DFT results

Compound & System & Functional & Remark & Dissociation energy at 0 K [eV] \\
\hline
the gas-phase dissociation Si(NEt2)(OMe)2 → Si(NEt2)(OMe) + OCH3 & - & PBE0-D3(BJ)//ωB97X-D3(BJ) & not checked against measurements & 2.70 \\
F atom loss from gaseous HfFCl$_{2}$ to form HfCl$_{2}$ & - & B2GP-PLYP-D3(BJ)//ωB97X-D3(BJ) & not checked against measurements; spin-contaminated & 6.80 \\
gas-phase dissociation GaH(OEt) → Ga(OEt) + H & - & r²SCAN-D4//ωB97X-D3(BJ) & not checked against measurements & 1.20 \\
gas-phase dissociation ReO3Me → ReO3 + CH3 & - & r²SCAN-D4//ωB97X-D3(BJ) & not checked against measurements & 3.40 \\
the gas-phase dissociation RuO2I2 → RuO2I + I & - & B2GP-PLYP-D3(BJ)//ωB97X-D3(BJ) & not checked against measurements & 1.89 \\
gas-phase dissociation MoCpH(CO)3 → MoCp(CO)3 + H & - & r²SCAN-D4//ωB97X-D3(BJ) & not checked against measurements & 2.79 \\
gas-phase dissociation Ru(MeCp)(dmpd) → Ru(MeCp) + dmpd & dmpd: 2,4-dimethylpentadienyl & r²SCAN-D4//ωB97X-D3(BJ) & not checked against measurements & 5.08 \\
gas-phase dissociation CoCp(NH3) → Co(NH3) + Cp & - & r²SCAN-D4//ωB97X-D3(BJ) & not checked against measurements; a ground state's spin is unsure & 3.52 \\
the gas-phase dissociation RhH(OAc)2 → Rh(OAc)2 + H & - & B2GP-PLYP-D3(BJ)//ωB97X-D3(BJ) & not checked against measurements & 2.57 \\
the gas-phase dissociation SiH2 → SiH + H & - & B2GP-PLYP-D3(BJ)//ωB97X-D3(BJ) & not checked against measurements & 3.14 \\
Sb–OH bond cleavage in gas-phase Sb(OH) & - & CCSD(T)//ωB97X-D3(BJ) & not checked against measurements & 2.97 \\
IrI(CO)3 → IrI(CO)2 + CO (gas phase) & - & CCSD(T)//ωB97X-D3(BJ) & not checked against measurements & 1.51 \\
the gas-phase dissociation SiMe2Ph → SiMePh + CH3 & - & r²SCAN-D4//ωB97X-D3(BJ) & not checked against measurements & 2.77 \\
Cl atom loss from gaseous GeCl$_{2}$(CO) to form GeCl(CO) & - & CCSD(T)//ωB97X-D3(BJ) & not checked against measurements & 3.83 \\
gas-phase dissociation WF6(NMe3) → WF6 + NMe3 & - & r²SCAN-D4//ωB97X-D3(BJ) & not checked against measurements & 0.48 \\
BH + AsH$_{3}$ dissociation channel of the isolated BH(AsH$_{3}$) molecule & - & CCSD(T)//ωB97X-D3(BJ) & not checked against measurements; a ground state's spin is unsure; a species has a lower, rearranged form; the neutral has a lower form & 0.18 \\
Br atom loss from gaseous PtBr(CO)$_{2}$ to form Pt(CO)$_{2}$ & - & B2GP-PLYP-D3(BJ)//ωB97X-D3(BJ) & not checked against measurements & 1.51 \\
F atom loss from gaseous CoHF$_{2}$ to form CoHF & - & PBE0-D3(BJ)//ωB97X-D3(BJ) & not checked against measurements & 3.57 \\
gas-phase dissociation ZnH(NEtMe) → Zn(NEtMe) + H & - & r²SCAN-D4//ωB97X-D3(BJ) & not checked against measurements & 3.43 \\
the gas-phase dissociation Mo(iPrCp)2H → Mo(iPrCp)H + iPrCp & - & PBE0-D3(BJ)//ωB97X-D3(BJ) & not checked against measurements; a ground state's spin is unsure & 4.92 \\
gas-phase dissociation Ru(EtCp)Me(CO) → Ru(EtCp)Me + CO & - & PBE0-D3(BJ)//ωB97X-D3(BJ) & not checked against measurements & 2.09 \\
gas-phase dissociation MeCN → CMe + N & parent molecule: acetonitrile & r²SCAN-D4//ωB97X-D3(BJ) & not checked against measurements & 9.02 \\
H atom loss from gaseous SeHBr to form SeBr & - & PBE0-D3(BJ)//ωB97X-D3(BJ) & not checked against measurements & 2.89 \\
the gas-phase dissociation Se(NMe2)2 → Se(NMe2) + NMe2 & - & PBE0-D3(BJ)//ωB97X-D3(BJ) & not checked against measurements & 1.70 \\